Calculations on an O atom (bonded to 4 In; to 3 In without the defect; 3.78 Å from the defect) at interstitial H (charge +1; as a hydroxyl; nearest metals In at 2.6 Å, In at 2.6 Å, Zn at 2.7 Å, In at 2.8 Å and In at 3.3 Å) in amorphous In-Ga-Zn-O (In:Ga:Zn = 10:1:1) with HSE06 on r2SCAN geometries (remark: such values missed their lab check; a learned potential made the glass) yield a ¹⁷O quadrupole coupling constant (C_Q) of 2.45 MHz.

Calculations on the gas-phase dissociation YCp2(SH)⁻ → YCp2⁻ + SH with ωB97M-V//ωB97X-D3(BJ) (remark: not checked against measurements; spin-contaminated) yield a reaction energy for dissociation at 0 K of 4.36 eV.

With ωB97M-V/C-PCM//B3LYP-D4, we obtain for the aqueous reaction Y(OH)2(H2O)-OSi(OH)3 + F⁻ (Y–O cleavage, Y silicate cluster model) (explicit solvation by 3 further H2O, 1 mol dm⁻³ etchant, mechanism in which the metal first coordinates the new ligand) (remark: this method missed its lab check; the change with temperature is unreliable; the metal has fewer neighbors than in many solids, so may react far more easily than its film; the metal may hold too few waters; ωB97M-V's barriers on metals are below measured ones; forms with a further bridge, which can be much lower, were left out) a log10 of the Eyring rate constant per bond (s⁻¹) at 80 °C and 1 M etchant of 7.1.

With HSE06 hybrid DFT, we obtain for an O vacancy near the interface of amorphous Al2O3 on β-Ga2O3(-201) (3.4 Å into the amorphous Al2O3 from interface 1, at a site bonded to 3 Al) (remark: one site in one model) a net spin moment, q = +2 of 0.00 μ_B and a nearest Al–Al spacing across the vacancy for q = +2 of 3.46 angstrom.

With rev-vdW-DF2, we obtain for the elementary step CH3CH2OH* ⟶ CH3CH2O* + H* on a Ru(0001) surface precovered with hexafluoroacetylacetonate at 1.3 nm⁻² (1.59 nm² cell, hfac: hexafluoroacetylacetonate) (remark: this method missed its lab check on clean surfaces' barriers; the barrier may be too high, as the path starts above the reactants' lowest state; the clean surface's cell may differ in width) a ΔETS relative to the clean surface (gas-phase reference for both) of -0.02 eV.

With rev-vdW-DF2, we obtain for the reaction Al(N(CH3)2)2F* → Al(N(CH3)2)F* + N(CH3)2* on Al-terminated Ni2Al3(10-11) an Al-N bond length in the transition state (breaking bond) of 2.88 angstrom, a ν_imag of the transition state (magnitude, slab frozen) of 118 cm⁻¹, a transition-state net Bader charge of the adsorbate of -1.36 e and a zero-point energy correction to the forward activation energy of -0.06 eV.

Calculations on adsorbed Si3H8 splitting into adsorbed SiH3SiH2 and adsorbed SiH3 on the Si-terminated (111) facet of CoSi2, precovered with 3.6 CO nm⁻² (slab area 1.12 × 10⁻¹⁴ cm² per cell) with RPBE//rev-vdW-DF2 (remark: not checked against measurements; an adsorbed state may be short-lived) yield a reaction energy with each species adsorbed separately of -0.49 eV.

With HISS, we obtain for a Si vacancy near the interface of SiO2 on relaxed Si0.5Ge0.5(001) (1.8 Å into the Si0.5Ge0.5 from interface 2, at a site bonded to 1 Ge + 1 O + 2 Si) (remark: one site in one model; shallow levels aren't counted; the defect moves or rebonds away from this site; includes a wider rearrangement of the stack) a charge state with minimum formation energy at the Si0.5Ge0.5 VBM of 1 e and a thermodynamically stable charge state at EF = E_CBM in Si0.5Ge0.5 of -2 e.

With optB88-vdW//rev-vdW-DF2, we obtain for the reaction AlCpI2* → AlI2* + (Cp)* on Al/Rh-terminated RhAl(110) (remark: the same calculation in rev-vdW-DF2 missed its lab check; an adsorbate's ring lies on the surface, and has nearly left its metal; the barrier may be far too high, as the path may not begin at the reactant's lowest pose; only an estimate, as no saddle converged) an activation energy from the adsorbed reactant of 0.33 eV.

With TASK on r2SCAN geometries, we obtain for InN (P63mc) with Si on 1.39% of the In sites (4.5×10²⁰ cm⁻³) (periodic array of neutral dopants, at the undoped r2SCAN lattice, no spin-orbit coupling) (remark: not checked against measurements) an EF − EC (undoped host with the same number of electrons in jellium) of 1.181 eV.

Calculations on diffusion of the pair of substitutional Cu and a vacancy on Si sites in bulk C11b MoSi2 with RPBE (remark: not checked against measurements) yield an activation barrier for migration of 0.49 eV.

Calculations on the elementary step SiHBr* + * → SiH* + Br* on Mo(321) with RPBE//rev-vdW-DF2 (remark: no saddle, as the path falls straight to the products) yield an E_max(proposed path) − E(adsorbed reactant) of 0.03 eV.

Calculations on RuSi (Pm-3m) (pure shear stress on the (123) plane in the [11-1] direction) with r2SCAN meta-GGA (remark: not checked against measurements; approximate; only a few wavevectors were tested) yield a Cauchy stress at the first lattice instability (soft-phonon type) of 14.2 GPa and an engineering shear strain at the onset of instability of 11.3 %.

With r2SCAN meta-GGA, we obtain for nitrogen diffusing interstitially in Ti (P6_3/mmc) (at the top of the highest barrier on the 3D diffusion pathway, 5 Ti neighboring N) a minimum N-Ti distance of 1.93 angstrom, a distance between the N atom and the closest Ti site of the perfect lattice of 1.55 angstrom and a jump length of N of 1.66 angstrom.

Calculations on the Fe_Ga-Si_Ga associate in wurtzite GaN (charge +1, spin 5/2, about C1 symmetry, nucleus: Ga with 4 N at 1.94 to 1.96 Å, 3.18 Å from the atom with the most spin) with HSE06 hybrid DFT (remark: the isotropic part lacks core polarization) yield an isotropic hyperfine parameter a(⁶⁹Ga) of 6.05 MHz and a b(⁶⁹Ga) (axial hf term, A∥ = a + 2b) of 1.07 MHz.

With r2SCAN on HSE06 geometries, we obtain for the F_O-Zn_Al associate in alpha-Al2O3 (charge -1, spin 1/2, about C1 symmetry, nucleus: Al with 5 O at 1.81 to 2.02 Å and 1 F at 2.10 Å, 2.84 Å from the atom with the most spin) (remark: this charge is never the stable one; the isotropic part lacks core polarization) a ²⁷Al isotropic hyperfine coupling constant of 51.4 MHz and a ²⁷Al anisotropic hyperfine constant b (A∥ = a + 2b) of 3.61 MHz.

With r2SCAN ΔSCF on r2SCAN+rVV10 geometries, we obtain for a Si atom (in Cl5Si2; bonded to 3 Cl and Si) of reacted Si2Cl6 (split into Cl5Si2 (on Ge) and Cl (on Ge)) on clean Ge(100)-p(2×2) with buckled dimers (surface concentration Γ = 0.78 nm⁻²) (remark: not checked against measurements; other products may be lower) a Si 2p3/2 CLS vs. the Si site with 3 Cl and one Si as bonded neighbors in gas-phase Si2Cl6 of -1.61 eV, a ΔBE_initial-state(Si 2p3/2) vs. Si bonded to 3 Cl and Si in Si2Cl6(g) of -0.05 eV and a Si 2p3/2 BE shift due to final-state effects (ref. Si bound to 3 Cl and Si in Si2Cl6 vapour) of -1.56 eV.

Calculations on cation-codoped polar orthorhombic HfO2 containing Ba (6.25% of cation sites) and Ta (12.5% of cation sites) (all stresses relaxed to zero, one SQS model Hf26Ta4Ba2O64, homogeneous (not domain-wall) switching with polar and spacer layers swapped) with r2SCAN+rVV10 yield an average relative displacement of anions and cations on polarization reversal of 0.539 angstrom and an effective charge of an anion over its travel of -1.92 e.

With HISS, we obtain for substitutional As on the Si site near the Si(001) surface covered with Si4O5N2 (1.6 Å into the amorphous Si4O5N2 from interface 2, at a site bonded to 1 N + 3 O, Fermi level at the VBM of Si, against grey As and Si) (remark: one site in one model; includes a wider rearrangement of the stack; not converged with the cell's size; not checked against measurements) an E_form(q = +1) of 4.17 eV.

Calculations on the reaction SiMe2(NMe2)2 → SiMe2(NMe2)* + NMe2* (dissociative adsorption) on bare monoclinic HfO2(-111) (1.31 nm² cell) with HSE06-D3(BJ)//r2SCAN+rVV10 (remark: r2SCAN+rVV10 missed its lab check on barriers) yield a forward reaction barrier from the adsorbed state of 0.48 eV, a reverse barrier of 0.52 eV and an overall activation energy, largest rise from any state to a later one of 0.48 eV.

With LAK on r2SCAN geometries, we obtain for a Ga atom (bonded to 4 O; 3.15 Å from the defect) at an O vacancy holding one H (charge -1; as H on metal; the missing O was bonded to 2 Ga and 1 Zn; nearest metals Ga at 1.7 Å, Zn at 2.0 Å, Ga at 2.5 Å, Zn at 3.0 Å and Ga at 3.1 Å) in amorphous Ga-Zn oxide (Ga:Zn = 2:1) (remark: such values missed their lab check; a learned potential made the glass; metals trap two of the electrons) a ⁷¹Ga QCC (C_Q) of -15.2 MHz.

Calculations on Ru at the Σ7 (321)[-111] symmetric tilt grain boundary in fcc Cu (substituting for Cu 0.5 Å from the boundary plane, one solute atom per 0.96 nm²) with r2SCAN meta-GGA (remark: this method missed its lab check) yield an impurity segregation energy with respect to the substitutional position in bulk Cu (negative = attractive) of -0.04 eV.

With PBEsol on HSE06 geometries, we obtain for Cl on O's site next to La on Zr's site in monoclinic ZrO2 (P21/c) (charge -1, spin 1/2, on the O site with 3 Zr at a mean 2.09 Å, about C1 symmetry, nucleus: Zr with 6 O at 2.05 to 2.30 Å and 1 Cl at 2.49 Å, with the most spin) a Voronoi atomic spin population ρ of 0.308 electrons.

Calculations on InP (F-43m) with Ca on 6.25% of the In sites (1.2×10²¹ cm⁻³) (periodic array of neutral dopants, at the undoped r2SCAN+rVV10 lattice, no spin-orbit coupling) with TASK on r2SCAN geometries (remark: the same calculation in HSE06 missed its lab check) yield a calculated doping-induced change in the separation of the host-like conduction and valence band edges of 0.155 eV.